Simulation summary

crystal; symmetry; case; functional; remark; result
the reaction MoO2Cl* → MoO2* + Cl* on Mo/Si-terminated tetragonal MoSi2(110); -; -; optB88-vdW//rev-vdW-DF2; "the same calculation in rev-vdW-DF2 missed its lab check; the barrier may be too low, as DFT didn't follow the whole path; the saddle is mainly another motion than the bond's breaking"; barrier height from the adsorbed reactant to the transition state 0.76 eV
α-quartz SiO2; -; point defect C_O, lowest-energy structure taken separately for each charge; HSE06; "the supercell may bias an open shell's anisotropy; not checked against measurements"; "formation energy relative to the unstrained crystal at -1.5% hydrostatic volume strain, charge -1, Fermi energy at the valence band edge 29 meV; formation energy relative to the unstrained crystal at +1.5% hydrostatic volume strain, charge -1, Fermi energy at the valence band edge -31 meV; change in defect formation energy at -2% biaxial strain in the (001) plane for charge state -1, with the Fermi level at the VBM 90 meV; change in defect formation energy at +2% biaxial strain in the (001) plane for charge state -1, with the Fermi level at the VBM -107 meV; strain-induced shift in formation energy for the lowest-energy defect orientation, uniaxial stress along [100], -1% strain, q = -1, EF = E_VBM 8 meV; strain-induced shift in formation energy for the lowest-energy defect orientation, uniaxial stress along [100], +1% strain, q = -1, EF = E_VBM -52 meV"
H-terminated Si0.5Ge0.5(001)-(2×1) apart from the reaction site, pseudomorphically strained to Si (−2.0%); -; reaction Ge2H6(g) → GeH3* + GeH3* (dissociative adsorption) at the two atoms of one dimer (bare Si and bare Si), surface cell area 2.36 nm²; ωB97M-V//r²SCAN+rVV10; "not checked against measurements; one random arrangement of the alloy"; "adsorption energy of the reactant before it reacts (negative values mean binding) -0.61 eV; reaction energy relative to the separated reactants -2.76 eV"
aminated monoclinic HfO2(001), with 3.8 bridging NH2 and 3.8 bridging OH per nm²; -; "Hf atom (in Cl3Hf; bonded to 3 Cl, and to N and 2 O of the surface) of the adsorbed product of the step N-H* + HfCl4 → N-HfCl3* + HCl, coverage 0.95 per nm²"; r²SCAN on r²SCAN+rVV10 geometries; "the surface is metastable, as it has a lower form; the product may have lower forms"; "ground-state q_Bader(Hf) 2.46 e; Q_Bader of Hf (final state, incl. core-hole charge) 2.50 e; Bader electron gain ΔN of the adsorbate in response to core ionization (overestimates the transferred charge) 0.45"
gas-phase reaction Al(N(CH3)2)2(hfac) → Al(N(CH3)2)(hfac) + N(CH3)2; -; hfac: hexafluoroacetylacetonate; a collision-limit estimate on r²SCAN-D4//PBE0-D3(BJ) with Lindemann falloff; not checked against measurements; log10(k_max / s⁻¹) at 300 °C in 100 Pa N2, with k_max an upper bound on the rate constant -5.2
gas-phase ion-pair formation e⁻ + MoCl3(NEt2) → MoCl2(NEt2)⁺ (rearranged) + Cl⁻ + e⁻; -; -; B2GP-PLYP-D3(BJ)//ωB97X-D3(BJ); not checked against measurements; thermochemical threshold at 0 K 7.51 eV
indium arsenide InAs; No. 186; (10-10) Holt-type IDB, with an in-plane translation away from the ideal structure; r²SCAN; not checked against measurements; planar fault energy 425 mJ/m²
an isolated pair of neutral Ga and Rh atoms; -; lowest electronic state found, spin-unrestricted; scalar-relativistic r²SCAN; -; "expectation value of the S² operator with the atoms 1.3 Å apart 0.00; expectation value of the S² operator with the atoms 1.4 Å apart 0.00; expectation value of the S² operator with the atoms 1.5 Å apart 0.00; expectation value of the S² operator with the atoms 1.6 Å apart 0.00; expectation value of the S² operator with the atoms 1.8 Å apart 0.00; expectation value of the S² operator with the atoms 2 Å apart 0.00"
an isolated pair of neutral K and Br atoms; -; lowest electronic state found, relative to the separate atoms; scalar-relativistic PBE0; not checked against measurements; "pair potential V(r) at r = 1.1 Å 85.75 eV; pair potential V(r) at r = 1.2 Å 58.11 eV; pair potential V(r) at r = 1.3 Å 40.37 eV; pair potential V(r) at r = 1.4 Å 28.74 eV; pair potential V(r) at r = 1.5 Å 20.36 eV; pair potential V(r) at r = 1.6 Å 13.83 eV"
nitrogen incorporated in place of oxygen in an amorphous oxide of In, Ga and Zn in the atomic ratio 5:1:3; -; O site with Zn–O bonds of 1.99 and 2.12 Å and In–O bonds of 2.08 and 2.19 Å before substitution; r²SCAN; "a learned potential made the glass; not checked against measurements, and a related check on crystals missed; the RPA puts such levels lower in energy; one site in one model; may include the glass's own relaxation"; (+/-) defect level below the bottom of the conduction band 0.33 eV
TiN(111), with a full layer of O in the places of the next N, and H on one O in three; -; "N atom (in C6H18HfN3; bonded to 2 C and Hf; one of 3 alike) of the adsorbed product of the step O-H* + Hf(NMe2)4 → O-Hf(NMe2)3* + HNMe2, coverage 1.08 per nm²"; r²SCAN ΔSCF on r²SCAN+rVV10 geometries; "its lab check passed, but had no case like this; an idealized termination; the product may have lower forms; the hole is probably overscreened in this small cell"; "N 1s XPS peak position on a Fermi-referenced binding-energy scale calibrated with one measured line 398.71 eV; XPS chemical shift of N 1s from the substrate component 1.49 eV; final-state relaxation term in BE(N 1s) − BE(substrate N 1s) 2.00 eV"
MgO(100) (clean surface); -; etch step HCl(g) → Cl (on 1 Mg) + H (on 1 O) (HCl splitting its H-Cl bond, starting over Mg and O), 1.41 nm² supercell; r²SCAN+rVV10; -; ZPE correction to the reaction energy (separated reactants → product) 0.12 eV
clean NiSi(010) (Pnma setting, b the shortest axis); -; "surface Si atom (bonded to 4 Ni and Si, and to Cl of the adsorbate; level with the adsorbate-free surface's top heavy atom) beside intact adsorbed WOCl4, adsorbed at an areal density of 0.89/nm²"; r²SCAN on r²SCAN+rVV10 geometries; "the thin slab distorts; the surface is metastable, as it has a lower form; at best metastable, as a reacted form is lower"; "ground-state q_Bader(Si) 0.72 e; Q_Bader of Si (final state, incl. core-hole charge) -0.07 e"
gaseous [(NbCl5)2]⁺; -; doublet, cation of: niobium pentachloride dimer; ωB97X-D3(BJ); -; "distance between the Nb atoms 3.869 Å; d_min(Nb–Cl) 2.212 Å"
Mo2N; I41/amd; Mo migration by the vacancy mechanism, self-diffusion; optB86b-vdW on r²SCAN geometries; "not checked against measurements; the host's order may not be its lowest; the perfect host can distort, which makes this less sure; a lower path may be missing; activation energies built on it missed their lab check"; "migration energy along [100] 2.44 eV; upper bound on the barrier to 3D long-range migration, Em 2.46 eV"
zinc oxide ZnO; -; point defect Ru_Zn, charge +3, spin 1/2, about Cs symmetry, nucleus: Zn with 4 O at 1.96 to 2.08 Å, 3.42 Å from the atom with the most spin; DD-PBE0 on HSE06 geometries; -; "⁶⁷Zn quadrupolar coupling constant CQ 14.7 MHz; spin density integrated over the atom's Voronoi cell 0.006 electrons"
diffusion of the Si self-interstitial along the coincidence interface of Si-terminated NiSi2(111) with Si-terminated 3C-SiC(111); -; coincidence-site match of 9:13 surface cells, θ = 13.9°, SiC strain 2.9%, 2.9%; RPBE; "the same calculation in r2SCAN missed its lab check; an idealized interface; a path might leave an antisite behind; the defect's lowest form includes an antisite, and might come apart"; "lowest-direction migration energy relative to bulk 0.73 eV; migration barrier in the easiest direction minus the bulk's, plus the segregation energy -1.72 eV"
low-density a-InGaZnO4 (ρ = 5.53 g/cm³); -; O atom (bonded to 2 In and 1 Ga at 1.83 to 2.13 Å) (the higher in coupling of 2 such), pristine structure from quench run 6; r²SCAN; "such values missed their lab check; a learned potential made the glass"; "¹⁷O NMR quadrupolar coupling parameter C_Q 5.01 MHz; EFG tensor asymmetry 0.24"
CHCHCCHCH* on Si-terminated HfSi(210) (cell axes b < c < a); -; -; RPBE//rev-vdW-DF2; the same calculation in rev-vdW-DF2 missed its lab check; ΔE_form (ref. CH4(g) and H2(g)) 6.96 eV
amorphous AlN network; -; one Ne atom; r²SCAN on r²SCAN+rVV10 geometries; "not checked against measurements; a learned potential made the glass"; 5-cell median of the bottleneck energy on the easiest permeation path through the glass, relative to the permeant in vacuum 4.15 eV
amorphous form of In2O3; -; "O atom (bonded to 4 In; 2.36 Å from the defect) at interstitial H (charge -1; as H on metal; nearest metals In at 1.8 Å, In at 2.0 Å, In at 2.2 Å, In at 3.0 Å and In at 3.4 Å)"; HSE06 on r²SCAN geometries; "such values missed their lab check; a learned potential made the glass; usually not the lowest form at this charge; includes a lasting rearrangement of the glass"; ¹⁷O NMR quadrupolar coupling parameter C_Q -2.82 MHz
Ge(111), with one Cl on each top Ge atom; -; etch step (*Ge)3GeCl + Cl2(g) → (*Ge)2GeCl2 + *GeCl (Cl2 breaking the Ge-Ge back bond), 1.25 nm² cell; r²SCAN+rVV10; "not checked against measurements; an adsorbed atom ends beneath the surface"; product energy relative to the isolated reactants, at the most favourable site found 0.16 eV
dissociation of adsorbed H2 into 2 adsorbed H atoms on Ir(111); -; -; optB88-vdW//rev-vdW-DF2; "the same calculation in rev-vdW-DF2 missed its lab check; a stray imaginary mode, so a lower structure may lie near; the saddle is mainly another motion than the bond's breaking"; "barrier height from the adsorbed reactant to the transition state 0.07 eV; TS energy vs. gas-phase reactant 0.01 eV"
the gas-phase dissociation In(allyl) → In + allyl; -; -; CCSD(T)//ωB97X-D3(BJ); "not checked against measurements; a structure keeps a stray imaginary mode"; ΔE_diss(0 K) 1.91 eV